{"formula": "CHC(C)O* → CCO* + CH* on Ir(100)", "xc": "r2SCAN+rVV10//rev-vdW-DF2", "remark": "the same calculation in rev-vdW-DF2 missed its lab check", "forward activation barrier from the adsorbed reactant [eV]": 0.82}
{"formula": "CH₃CH₂OH* → CH₂CH₂OH* + H* on Ru(0001) already carrying 2.9 × 10¹⁴ PF₃/cm²", "case": "1.02 nm² cell", "xc": "rev-vdW-DF2", "remark": "this method missed its lab check on clean surfaces' barriers", "forward activation barrier from the adsorbed reactant [eV]": 0.61, "activation energy of the reverse reaction from the separately adsorbed products [eV]": 0.79, "transition-state destabilization relative to the clean surface, both energies referenced to the gas (positive = less stable) [eV]": -0.16}
{"formula": "decomposition of HCOOH* to HCOO* + H* over Rh(111) in the presence of coadsorbed cyclopentadienyl (Cp) at 1.3 nm⁻²", "case": "1.57 nm² cell", "xc": "r2SCAN+rVV10//rev-vdW-DF2", "remark": "the same calculation in rev-vdW-DF2 missed its lab check on clean surfaces' barriers; the slab's lower magnetic state isn't used", "forward activation barrier from the adsorbed reactant [eV]": 0.24, "activation energy of the reverse reaction from the separately adsorbed products [eV]": 1.21}